Crystal  Symmetry  Method  Result
O6RhSrTe  P-31c, #163  HSE06  calculated lowest direct bandgap 1.89 eV
FeIO2Sr  C2/m, #12  r2SCAN+U  E_hull 38 meV atom⁻¹; crystallographic density D_x 4.30 g/cm^3; formation energy with SOC -2.060 eV/atom